With optB86b-vdW on r²SCAN geometries, we obtain for titanium diffusing by the vacancy mechanism in hexagonal niobium nitride (NbN) [P-6m2] (on the Nb sublattice, in a pair with one Nb vacancy) (remark: not checked against measurements; activation energies built on it missed their lab check) an in-plane migration barrier, (001) plane of 2.93 eV, an upper-bound activation energy for migration in three dimensions of 3.36 eV and a peak energy of the highest impurity–vacancy exchange step, measured from the most strongly bound impurity–vacancy pair of 2.36 eV.
With PBEsol on r²SCAN geometries, we obtain for Rh migration by the interstitial mechanism in CoSi2 [Fm-3m] (remark: not checked against measurements) a migration energy for three-dimensional diffusion of 2.62 eV and a solution energy at the highest saddle point, relative to bulk Rh of 1.81 eV.
With PBEsol, we obtain for diffusion of the pair of substitutional P and a vacancy on Rh sites along the Σ3 (112)[1-10] symmetric tilt grain boundary in CsCl-type RhAl (remark: not checked against measurements; a path might leave an antisite behind) a migration energy along [1-10] of 3.17 eV, a migration energy along [11-1] of 3.58 eV, an excess migration barrier over bulk for the easiest direction of -0.32 eV and a migration barrier in the easiest direction minus the bulk's, plus the segregation energy of -1.96 eV.
Calculations on calcium diffusing by the vacancy mechanism in cubic purple plague (AuAl<sub>2</sub>) [Fm-3m] (on the Al sublattice, in a pair with one Al vacancy) with r2SCAN (remark: not checked against measurements; activation energies built on it missed their lab check) yield a migration energy for three-dimensional diffusion of 1.23 eV and a peak energy of the highest impurity–vacancy exchange step, measured from the most strongly bound impurity–vacancy pair of 1.23 eV.
Calculations on vacancy-assisted diffusion of substitutional lithium on zinc sites in zincblende zinc sulphide (path: the lowest for long-range travel, charge -3) with HSE06 (remark: the pair may not be bound; not checked against measurements) yield a barrier height for migration of 1.19 eV, a migration volume ΔV<sub>m</sub> = ∂E<sub>m</sub>/∂P of -1.4 Å³, a biaxial strain sensitivity of the activation energy for migration, (001) plane, tension positive, signed minimum over orientations of -31 meV/%, a rate of change of the diffusion barrier with equibiaxial tensile strain in the (001) plane, highest value over orientations of 78 meV/%, a lower limit over orientations of the slope of hopping barrier versus tensile strain, uniaxial loading along [110] of -17 meV/% and a maximum strain derivative of the migration barrier over orientations, uniaxial stress along [110] (tensile strain positive) of 53 meV/%.
Calculations on P migration by the interstitial mechanism in BN [F-43m] (path: the lowest for long-range travel, charge +1) with PBEsol (remark: not checked against measurements) yield a barrier height for migration of 3.71 eV.
With r2SCAN, we obtain for diffusion of the pair of substitutional W and a vacancy on Al sites along the Σ5 (310)[001] symmetric tilt grain boundary in CsCl-type IrAl (remark: not checked against measurements; not relaxed in its magnetic state) a migration energy along [001] of 2.45 eV, an excess migration barrier over bulk for the easiest direction of -1.60 eV and a migration barrier in the easiest direction minus the bulk's, plus the segregation energy of -3.10 eV.
Calculations on Ga migration by the vacancy mechanism in Ta2N [P-31m] (on Ta's site, paired with a vacancy of Ta) with RPBE on r²SCAN geometries (remark: not checked against measurements; activation energies built on it missed their lab check) yield an in-plane migration barrier, (001) plane of 3.65 eV, an upper-bound activation energy for migration in three dimensions of 3.86 eV and a peak energy of the highest impurity–vacancy exchange step, measured from the most strongly bound impurity–vacancy pair of 3.27 eV.
Calculations on Cu migration by the interstitial mechanism in Si2N2O [Cmc21] (path: the lowest for long-range travel along one line, charge 0) with r2SCAN (remark: not checked against measurements) yield a barrier height for migration of 0.28 eV and a migration volume ΔV<sub>m</sub> = ∂E<sub>m</sub>/∂P of 1.1 Å³.
With r2SCAN, we obtain for Ti<sub>i</sub> diffusion in hexagonal palladium silicide (Pd<sub>2</sub>Si) [P-62m] (remark: not checked against measurements) a migration energy along [001] of 2.45 eV, an upper-bound activation energy for migration in three dimensions of 3.62 eV and a solution energy at the highest saddle point, relative to bulk Ti of 2.50 eV.
Calculations on lithium diffusing by the vacancy mechanism in cubic nickel disilicide (NiSi<sub>2</sub>) [Fm-3m] (on the Si sublattice, in a pair with one Si vacancy) with r2SCAN (remark: not checked against measurements; an upper bound; activation energies built on it missed their lab check) yield a migration energy for three-dimensional diffusion of 1.46 eV and a peak energy of the highest impurity–vacancy exchange step, measured from the most strongly bound impurity–vacancy pair of 0.82 eV.
Calculations on Ge migration by the interstitial mechanism in NbB2 [P6/mmm] with optB86b-vdW on r²SCAN geometries (remark: not checked against measurements; a lower path may be missing) yield an in-plane migration barrier, (001) plane of 3.31 eV, an upper-bound activation energy for migration in three dimensions of 3.53 eV, a solution energy at the highest saddle point, relative to bulk Ge of 12.50 eV and an activation energy for migration as a true interstitial, with no stop on a host atom's site of 0.45 eV.